Ba4ZrTiSn2O12 (I4/mmm), -1% biaxial strain parallel to (100) | rigid-ion Morse (force field) | E_strained − E_unstrained: 2.856 meV atom⁻¹ | direction-averaged in-plane stress σip (positive for tension): -3.344 GPa
SnGeSe2, sheet, +1.2% biaxial strain in its plane | HSEsol | calculated Eg: 1.4 eV
SrCaHfPbO6 (F-43m) | SevenNet-l3i5 (machine-learned potential) | softest optical mode frequency at q = 0 (negative if unstable): -203.9 cm-1
Co2Ni2Al3 (R-3m), +2.4% biaxial strain parallel to (0001) | PBEsol | V/N: 12 A^3/atom
ordered Sc0.5In0.5N (R-3m) | r²SCAN | energy relative to the ordered P-3m1 structure: 16.82 meV atom⁻¹
ordered W0.25Mo0.75Te2 (Pmm2) | GLLB-SC (remark: doubtful) | hole eff. mass (directional harmonic avg.): 0.631 m0
ordered CsCl0.75Br0.25 (Pmmm) | HSE06@PBE | calculated minimum vertical band gap: 5.977 eV
Pt3Cd7 (Im-3m), on the lattice of Pt3In7 | PBEsol | D(E) averaged from about 0.4 eV below to about 0.4 eV above EF: 0.392 states/eV per atom
C15 ScAl2 (Fd-3m), at 2.5 GPa | PBE | softest optical mode frequency at q = 0 (negative if unstable): 160.2 cm-1
ordered W0.5Mo0.5O3 (P4/n), +0.5% biaxial strain parallel to (001) | PBE | lattice parameter along the a axis: 5.305 angstrom | lattice parameter c: 8.137 angstrom | volumetric mass density: 5.450 g cm⁻³ | avg. NN distance rNN: 1.822 angstrom | shortest W–neighbor distance in the first coordination shell: 1.749 angstrom | maximum distance from W to its first-shell neighbors: 1.916 angstrom
Pb3CGe2 (P3m1) | PET-OMat-S (machine-learned potential) | polycrystalline shear modulus in the Voigt-Reuss-Hill approximation: 17.20 GPa | polycrystalline Young's modulus (Hill): 45.39 GPa | elastic stiffness coefficient c11: 63.25 GPa | elastic stiffness coefficient c12: 31.54 GPa | elastic stiffness coefficient c13: 27.33 GPa | elastic stiffness coefficient c33: 79.89 GPa
α-Ta2C (P-3m1), -1.5% biaxial strain in (0001), no Poisson relaxation | PBEsol | E_strained − E_unstrained: 13.42 meV atom⁻¹ | direction-averaged in-plane stress σip (positive for tension): -10.69 GPa
CaSrTi2O6 (P4mm), +3% biaxial strain in the (001) plane, other dimensions held | PBE | E_strained − E_unstrained: 22.97 meV atom⁻¹ | direction-averaged in-plane stress σip (positive for tension): 9.614 GPa
ScYO3 (R3c) | mBJ (remark: doubtful) | hole eff. mass (directional harmonic avg.): 2.961 m0
Zr2CTe (P6_3/mmc) | SevenNet-0 (machine-learned potential) | softest optical mode frequency at q = 0 (negative if unstable): 65.56 cm-1
Nb3Co2NiSi3 (P3m1) | r²SCAN (remark: doubtful: it includes the strain energy of another functional's geometry) | formation energy: -0.3 eV/atom
Rb4ZnHgCl8 (Pm) | r²SCAN | V/N: 32 A^3/atom
PtNiAl2 (Pmn2_1) | SevenNet-0 (machine-learned potential) | V/N: 14 A^3/atom
HfZr2Ga (Fm-3m) | PBE | D(E) averaged from about 0.2 eV below to about 0.2 eV above EF: 1.309 states/eV per atom | Fermi velocity averaged over the Fermi surface: 2.591 10⁵ m/s
PbSnSSe (Pmm2) | PBEsol | lattice parameter along the a axis: 4.176 angstrom | unit-cell parameter b: 5.916 angstrom | lattice parameter c: 4.276 angstrom | volumetric mass density: 6.868 g cm⁻³ | avg. NN distance rNN: 2.856 angstrom | shortest Se–neighbor distance in the first coordination shell: 2.961 angstrom
SnMgSeTe (P3m1), cell parameters taken from PbMgSeTe | PBE | static dielectric constant: 13
Sn2GeSi3N8 (Pm) | PET-OMat-S (machine-learned potential) | softest optical mode frequency at q = 0 (negative if unstable): 81.92 cm-1
Co3AlB6O15 (R3) | PBE+U | lattice parameter along the a axis: 11.51 angstrom | lattice parameter c: 6.557 angstrom
In4PN3 (P-43m) | PET-OMAD-S (machine-learned potential) | bulk modulus B: 107 GPa